Formula & Space group & Case & Functional & Remark & Result \\
\hline
wurtzite GaN & P63mc & boron-for-gallium substitution complexed with a magnesium-for-gallium substitution, 0 charge state, S = 1/2, symmetry close to C1 & r²SCAN on HSE06 geometries & - & combined contribution of all boron atoms to the net spin magnetisation 0.00 electrons; combined contribution of all gallium atoms to the net spin magnetisation -0.02 electrons; combined contribution of all magnesium atoms to the net spin magnetisation 0.00 electrons; combined contribution of all nitrogen atoms to the net spin magnetisation 1.02 electrons \\
substitutional C on the Si site with added F near the SiO2/4H-SiC{0001} interface & - & 3.2 Å from the SiO2/4H-SiC(0001) Si-face interface (interface 1), on the 4H-SiC side & DFT (r2SCAN) & one site in one model; a metastable level in HSE06; includes a wider rearrangement of the stack; its depth differs with its charge; the same calculation in HSE06 missed its lab check & ε(+2/+1) − E_VBM, 4H-SiC 0.00 eV \\
the reaction C2H2* → 2 CH* on Al/Cu-terminated θ-CuAl2(101) & - & - & optB88-vdW//rev-vdW-DF2 & the same calculation in rev-vdW-DF2 missed its lab check; the saddle has no imaginary mode on a rigid slab & transition-state energy relative to the adsorbed reactant 1.63 eV; apparent activation barrier, referenced to the gas-phase reactant -0.40 eV \\
SiH3CH3 adsorbed on Si-terminated MnP-type RhSi(011) (axes b < a < c) precovered with 4.4 PF3 per nm² & - & periodic surface cell of 1.58 square nanometres & rev-vdW-DF2 & - & d_C–H of the adsorbed species 1.10 angstrom; d_C–Si of the adsorbed species 1.88 angstrom; length of the longest Si-H bond within the adsorbed species 1.50 angstrom \\
intermediate of the gas-phase abstraction IrF6 + GeH3 → IrF5 + GeH3F & - & triplet, with both the old and the new bonds, off the path & ωB97X-D3(BJ) & - & molar entropy at 298 K and 1 bar referenced to the isolated reactants -122.8 J/(mol K); overall charge on the first reactant's atoms by Hirshfeld (stockholder) partitioning -0.39 e; net unpaired spin population on the atoms from the first reactant 2.00 \\
amorphous In-Ga-Zn oxide (In:Ga:Zn = 3:2:1) & - & Zn atom (bonded to 4 O at 1.96 to 2.05 Å), defect-free, quenched sample 6 & r²SCAN with semicore states & such values missed their lab check; a learned potential made the glass & ⁶⁷Zn quadrupole coupling C_Q (eQV_zz/h) 14.9 MHz \\
bare Mo(110) & - & Cl atom (in Cl2W; bonded to W) of reacted WCl6 (split into Cl2W (on Mo) and 4 × Cl (on Mo)), coverage 0.89 per nm² & PBEsol ΔSCF on r²SCAN+rVV10 geometries & its lab check passed, but had no case like this; other products may be lower & Cl 2p3/2 binding energy (referenced to the Fermi level, calibrated to one measured line) 198.47 eV \\
interstitial H in amorphous In-Ti-O with an In/Ti atomic ratio of 5/1 & - & sample average, EF set to the CBM, μ = ½E(H2) & DFT (r2SCAN) & a learned potential made the glass; not checked against measurements; single trapped electrons weren't searched, and may be lower in hybrids & formation energy E^f[X^q] of the lowest-energy site, q = +1 -1.19 eV; formation energy at the most stable site in charge state -1 (hydride only at charge -1) 0.84 eV \\
amorphous In-Ga oxide (In:Ga = 1:2) & - & O atom (of a hydroxyl; neighbours Ga at 1.90 Å (which has 4 O), Ga at 2.15 Å (6 O), In at 2.59 Å (5 O); H at 0.986 Å; 0.99 Å from the defect) at interstitial H (charge +1; as a hydroxyl; nearest metals Ga at 2.3 Å, Ga at 2.7 Å, In at 2.7 Å, Ga at 2.8 Å and Ga at 2.9 Å) & DFT (r2SCAN) & such values missed their lab check; a learned potential made the glass; includes a lasting rearrangement of the glass & ¹⁷O quadrupole coupling constant (C_Q) 5.80 MHz; quadrupole asymmetry parameter η 0.65 \\
F⁻-induced Si–Si bond scission in the silicon model cluster SiF3–SiH2F in water & - & microsolvated by 3 extra waters, 1 mol/L etchant, associative route & LC-ωPBE-D3(BJ)/SMD//B3LYP-D4 & this method missed its lab check; the change with temperature is unreliable; rough, as its top isn't a saddle & lg(k/s⁻¹) per bond from Eyring theory at 80 °C and c(etchant) = 1 mol/L -1.4 \\
Si–Br bond scission by HF2⁻(aq) in the Si(SiH3)3–Br cluster representing a halogen-etched Si surface & - & microsolvated by 4 extra waters, 1 mol/L etchant, associative route & ωB97M-V/C-PCM//B3LYP-D4 & this method missed its lab check; no saddle was found, so a constrained structure stands in for it; in ωB97M-V/SMD it lies below a neighboring minimum, so is no barrier from that side & ΔG of TS1 for Si-F bond formation at 25 °C with respect to the separate reactants 18.4 kJ/mol \\
monoclinic indium gallium zinc oxide InGaZnO4 & P2/m & tin-for-gallium substitution complexed with a gallium vacancy, ordered cations, spin moment of 2 μB in the 0 charge state and 1 μB in the -1 charge state & HISS & one charge is never the lowest (negative U); the spin is unsure & configuration coordinate displacement ΔQ for the 0/-1 transition 3.69 amu^½ Å; largest atomic displacement between the 0 and -1 charge states 0.28 angstrom \\
m-HfO2 & - & tungsten-for-hafnium substitution complexed with the oxygen self-interstitial, charge -1, spin 1/2, about C1 symmetry, nucleus: O with 1 W at 2.05 Å, 2 Hf at 2.06 to 2.09 Å and 1 O at 2.33 Å, 2.05 Å from the atom with the most spin & r²SCAN on HSE06 geometries & the sign means little, as η is near 1 & quadrupolar coupling constant χ of oxygen-17 3.52 MHz \\
amorphous Ga-Zn oxide (Ga:Zn = 5:1) & - & O atom (bonded to 3 Ga; 4.00 Å from the defect) at interstitial H (charge -1; as a hydroxyl; nearest metals Zn at 2.3 Å, Ga at 2.3 Å, Ga at 2.4 Å, Ga at 2.7 Å and Ga at 3.0 Å) & HSE06 on r²SCAN geometries & such values missed their lab check; a learned potential made the glass; metals trap two of the electrons; includes a lasting rearrangement of the glass & ¹⁷O quadrupole coupling constant (C_Q) 5.82 MHz \\
hexagonal vanadium aluminum carbide V2AlC & P63/mmc & MAX phase, (0001)[2-1-10] shear, other stresses relaxed & RPBE & the same calculation in r2SCAN missed its lab check & τ_ideal (true shear stress, first peak) 13.8 GPa \\
anatase TiO2 (I41/amd) doped with Ce on 3.12% of the Ti sites (9.1×10²⁰ cm⁻³) & - & neutral dopants in a periodic supercell, undoped r2SCAN lattice parameters, without SOC & LAK on r²SCAN geometries & not checked against measurements & cell volume times rms matrix element of the dopant potential between conduction states separated by 0.66 Å⁻¹ and lying 0.12 eV from the band edge 73 eV Å³ \\